bare β-Si3N4(0001), band of the N-C stretch of CH3 bonded to N (mixed with the N-C stretch of CH2 bonded to C and N; the higher in wavenumber of 2 such; one mode per cell) at the reacting site after the step Hf(NEtMe)4 → Hf(NEtMe)3* + NEtMe*, 1.5 nm² cell by DFT-PBEsol (remark: the product may have lower forms) → ⟨d⟩ of the stretching bonds 1.451 Å
gaseous PtCl2(PMe3), name: dichloro(trimethylphosphine)platinum by G0W0@ωB97X-D3(BJ)//ωB97X-D3(BJ) (remark: not checked against measurements) → EB of occupied level 13 (numbered from the HOMO, degenerate levels grouped) 13.4 eV, EB of occupied level 14 (numbered from the HOMO, degenerate levels grouped) 14.7 eV, EB of occupied level 15 (numbered from the HOMO, degenerate levels grouped) 15.3 eV, EB of occupied level 16 (numbered from the HOMO, degenerate levels grouped) 16.0 eV, EB of occupied level 17 (numbered from the HOMO, degenerate levels grouped) 16.5 eV, EB of occupied level 18 (numbered from the HOMO, degenerate levels grouped) 19.3 eV
reaction HCOOH* → HCO* + OH* on Rh(211) precovered with 1.7 (MeCp) per nm², periodic surface cell of 1.78 square nanometres by rev-vdW-DF2 (remark: the layer has a lower arrangement that the search missed) → breaking C-O bond distance at the TS 1.91 Å, ν_imag of the transition state (magnitude, slab frozen) 299 cm-1, transition-state net Bader charge of the adsorbate -0.49 e, ZPE correction to the forward barrier -0.07 eV
bare, unpassivated (101) surface of the anatase polymorph of TiO2, surface Ti atom (bonded to 5 O, and to O of the adsorbate; 0.9 Å below the adsorbate-free surface's top heavy atom; one of 2 alike) beside intact adsorbed W(CO)6, adsorbed at a surface density of 0.86 × 10¹⁴ per cm² by HSE06 ΔSCF on r2SCAN+rVV10 geometries (remark: its lab check passed, but had no case like this; its calibration, in a metal, may not carry over; less sure, as electrons probably drifted into a level that the hole pulls down; less sure for a transition metal in a compound) → Ti 2p3/2 binding energy (referenced to the vacuum level of the adsorbate-free surface, calibrated to one measured line) 463.53 eV
Hf0.5Zr0.5O2 in the antipolar Pbca structure, dual-substituted on the cation sublattice with 9.38% Al and 9.38% V, unstressed, disorder represented by a single Hf13Zr13Al3V3O64 quasirandom cell by r2SCAN+rVV10 → average AIM (Bader) charge of Al 2.60 e, average AIM (Bader) charge of Hf 2.72 e, average AIM (Bader) charge of Zr 2.69 e, average AIM (Bader) charge of V 2.33 e, average AIM (Bader) charge of O -1.33 e
amorphous oxide of In and Zn in the atomic ratio 5:1, O atom (bonded to 2 In and 2 Zn; 2.67 Å from the defect) at an O vacancy (charge 0; the missing O was bonded to 3 In and 1 Zn; nearest metals In at 2.1 Å, Zn at 2.1 Å, In at 2.1 Å, In at 2.4 Å and In at 3.8 Å) by DFT (r2SCAN) (remark: such values missed their lab check; a learned potential made the glass; it may ionize in a larger cell) → ¹⁷O quadrupole coupling constant (C_Q) -2.56 MHz, electric-field-gradient (EFG) asymmetry η 0.31
cubic ordered Mg0.25Zn0.75Se (No. 215), Cr interstitial, ordered alloy, at the chemical-potential limit that minimizes the defect formation energy, μ_Cr = 0 eV referenced to the element by r2SCAN with HSE06 band edges (remark: a lower state may be missing; an unsure finite-size correction; not checked against measurements) → energy of formation for net charge +4 with the electron chemical potential at the VBM 0.22 eV, energy of formation for net charge +3 with the electron chemical potential at the VBM -0.60 eV
an extra Co atom in amorphous Al2SiO5, charge 0, mean over cells by PBEsol on r2SCAN geometries (remark: not checked against measurements; a learned potential made the glass) → migration energy barrier to a distance of 10 Å, referenced to the lowest site 2.05 eV
single Sb adatom on the Al(100) surface by transition-state theory on r2SCAN+rVV10 (remark: this method missed its lab check on barriers) → surface-diffusion hop rate per path, lowest-barrier direction, 25 °C 0.29 s⁻¹, surface-diffusion hop rate per path, lowest-barrier direction, 100 °C 110 s⁻¹, surface-diffusion hop rate per path, lowest-barrier direction, 250 °C 95000 s⁻¹, surface-diffusion hop rate per path, lowest-barrier direction, 400 °C 4e+06 s⁻¹
pristine Ru(0001), one impact of a neutral 15 eV Ar atom, normal incidence, impact parameters 0.77 Å to top-layer Ru and 1.30 Å to Ru at depth 2.0 Å, slab at 0 K, depth measured from the topmost host atom, positive inward by r2SCAN molecular dynamics (remark: one trajectory, not a mean) → projectile kinetic energy at 1.3 fs 15.03 eV, projectile kinetic energy at 8.9 fs 14.98 eV, projectile kinetic energy at 16.6 fs 14.81 eV, projectile kinetic energy at 24.3 fs 13.70 eV, projectile kinetic energy at 35.2 fs 3.50 eV, projectile kinetic energy at 52.2 fs 4.96 eV
α-calcium fluoride, O–Y complex (O_{F}–Y_{Ca}), ground-state configuration in each charge state by DD-r2SCAN (remark: not checked against measurements) → relaxation volume in charge state 0 0.5 Å³, biaxial strain coefficient of the formation energy, (001) plane, tensile strain positive, charge state q = 0 -4 meV/%, strain derivative of the defect formation energy under uniaxial tension along [110], charge state 0 -1 meV/%
a shorted capacitor of wurtzite Al0.67Sc0.33N (0001) between Mo(110) electrodes, 8 cation planes thick, ordered alloy with zigzag chains of the rarer cation, bcc Mo strained to fit the film, single domain, with Si in place of all the outermost cations at its top interface, polarized away from the top interface by r2SCAN+rVV10 (remark: the same calculation in HSE06 missed its lab check; an interface reacted) → Φn (P pointing away from the interface) 0.83 eV, EC − EF at the interface that the polarisation points towards 1.35 eV, hole Schottky barrier height with polarization pointing away from the interface 2.35 eV, hole Schottky barrier height with polarization pointing toward the interface 1.83 eV
La on Si's site with added H near the interface of nitrided SiO2 on the polar faces of 4H-SiC, 2.9 Å into 4H-SiC from interface 1, Si face (0001) of 4H-SiC against nitrided SiO2 by hybrid DFT (HSE06) (remark: one site in one model; not checked against measurements) → H binding energy at fixed charge state q = +1 (free-atom reference, positive = bound) 2.53 eV, H binding energy at fixed charge state q = 0 (free-atom reference, positive = bound) 2.14 eV, H binding energy at fixed charge state q = -1 (free-atom reference, positive = bound) 0.74 eV, energy released on capture of an isolated hydrogen atom from vacuum (EF − EV = 0 in 4H-SiC) 2.00 eV, E_bind(H) (isolated-atom reference, exothermic positive, EF at midgap of 4H-SiC) 1.60 eV, binding energy with respect to free atomic hydrogen for a Fermi level at the 4H-SiC conduction-band edge (positive means favourable) 0.74 eV
α-cristobalite SiO2(101) with 4.9 NH2 per nm², band of the Si-N stretch of NH bonded to Hf and Si (mixed with the motion of the slab's own bonds; one mode per cell) at the reacting site after the step N-H* + HfCl4 → N-HfCl3* + HCl, 1.6 nm² cell by rev-vdW-DF2 (remark: not checked against measurements; one of several forms of this termination; the product may have lower forms) → infrared intensity I⊥ (per cell, field perpendicular to the surface plane) 190 km/mol
In-Ga-Zn oxide (amorphous, 1:1:4 metal atomic ratio), metal with a share of the trapped electrons at an O vacancy holding one H (charge -1; with two electrons trapped on metals) by DFT (r2SCAN) (remark: such values missed their lab check; a learned potential made the glass; some sites may ionize in a larger cell; some sites include a lasting rearrangement of the glass; most sites are probably less stable than at charge +1) → average magnitude of C_Q(⁷¹Ga) over 7 such Ga sites 21.9 MHz, ⁷¹Ga QCC magnitude (C_Q), min. of 7 sites where the metal is Ga 16.9 MHz, absolute ⁷¹Ga C_Q (highest of 7 sites where that metal is Ga) 29.6 MHz, 1σ width of the distribution of ⁷¹Ga quadrupolar coupling magnitudes C_Q over 7 sites where that atom is gallium 4.6 MHz
gas-phase reaction MoH3Cl + H2 → MoH4 + HCl by ωB97M-V//ωB97X-D3(BJ) → Eckart tunneling correction factor for the highest transition state at 100 °C 1, Eckart tunneling correction factor for the highest transition state at 200 °C 1, Eckart tunneling correction factor for the highest transition state at 300 °C 1, Eckart tunneling correction factor for the highest transition state at 400 °C 1
bare hexagonal La2O3(0001), Cl atom (bonded to 2 La of the surface) of reacted Si2Cl6 (split into Cl4Si2 (on La and O) and 2 × Cl (on La)), coverage 0.83 per nm² by r2SCAN ΔSCF on r2SCAN+rVV10 geometries (remark: not checked against measurements; other products may be lower) → initial-state contribution to the Cl 2p3/2 core-level shift relative to Cl bonded to Si in gas-phase Si2Cl6 -2.96 eV
aqueous Si(SiH3)2(OH)-GeH3 + OH⁻ reaction (Si–Ge cleavage, SiGe cluster model), explicit solvation by 3 further H2O, 1 mol dm⁻³ etchant, by an associative mechanism by ωB97M-V/SMD//B3LYP-D4 (remark: this method missed its lab check; no saddle was found, so a constrained structure stands in for it) → free energy of the second transition state (Si–Ge bond breaking) relative to the isolated reactants at 25 °C -0.1 kJ mol⁻¹
Si (Fd-3m) with Zn on 3.12% of the Si sites (1.5×10²¹ cm⁻³), periodic array of neutral dopants, at the undoped r2SCAN lattice, no spin-orbit coupling by HSE06 on r2SCAN geometries (remark: not checked against measurements) → distance of the Fermi level below the top of the valence band when as many holes are added to the undoped host's rigid bands 0.602 eV, rigid-band density of states at the Fermi level of the undoped host at the same hole concentration 8.6e+21 per eV per cm³
aqueous-phase oxidation of the germanium–silicon bond in Ge(OH)3-SiH3 (a model cluster for SiGe) using H2O2 as the oxidant along with HF, 3 additional explicit water molecules, 1 M preassociated etchant, stepwise oxidation by LC-ωPBE-D3(BJ)/SMD//B3LYP-D4 (remark: this method missed its lab check) → Gibbs energy change ΔG for forming the prereaction complex from the separated reactants at 25 °C 14.1 kJ mol⁻¹, free energy of TS1 with respect to the isolated reactants at 25 °C (Si–F formation with 2 H transfers) 46.7 kJ mol⁻¹, ΔG(IM1) vs. separated reactants (bond intact, 25 °C) 21.7 kJ mol⁻¹, second-intermediate free energy ΔG measured from the separate reactants at 25 °C (bond ruptured, nothing bound in its place) 31.3 kJ mol⁻¹, Gibbs energy of the third intermediate relative to the separated reactants, with the bond broken and nothing in its place, 25 °C -0.3 kJ mol⁻¹, Gibbs energy of the fourth transition state relative to the separated reactants (Ge-O forms, O-O breaks and 2 H transfers, 25 °C) 101.0 kJ/mol
MgZnO2 in space group Pmc2₁ with 3.12% W substitution on the Mg sublattice, 6.6×10²⁰ cm⁻³, ordered alloy host, neutral periodic dopants, undoped r2SCAN lattice kept, Wyckoff site symmetry m, no SOC by DFT (r2SCAN) (remark: the same calculation in HSE06 missed its lab check; another form is close in energy, and other methods may prefer it) → optical (conductivity) effective mass of electrons in the a direction (undoped host, RBA, same carrier density) 0.429 m0, rigid-band electron optical mass along [010] of the dopant-free host at the same carrier concentration 0.448 m0, m*_opt ∥ c (undoped host, rigid bands, same n) 0.439 m0
In-Ga-Zn oxide (amorphous, 1:2:1 metal atomic ratio), O atom (bonded to 1 In and 2 Ga at 1.84 to 2.41 Å), non-defective cell, melt-quench realization 5 by LAK on r2SCAN geometries (remark: such values missed their lab check; a learned potential made the glass) → ¹⁷O quadrupole coupling constant (C_Q) 5.19 MHz
a-InGaZnO4, initially bare, after adding HCl at 6.0 nm⁻², recoil ejection of H2O from the surface, whole H2O group kicked along the outward surface normal, 1 O–Ga bond to the surface, group's O atom 1.87 Å below the topmost atom, 1.16 nm² cell, 0 K by DFT (r2SCAN) (remark: not checked against measurements; a learned potential made the glass) → neutral H2O removal energy at frozen geometry 2.74 eV
amorphous oxide of In and Zn in the atomic ratio 2:1, O atom (bonded to 4 In; 2.84 Å from the defect) at an O vacancy (charge +2; the missing O was bonded to 3 In; nearest metals In at 2.4 Å, In at 2.5 Å, Zn at 2.8 Å, In at 3.2 Å and In at 3.4 Å) by DFT (r2SCAN) (remark: such values missed their lab check; a learned potential made the glass) → ¹⁷O quadrupole coupling constant (C_Q) 3.60 MHz, electric-field-gradient (EFG) asymmetry η 0.69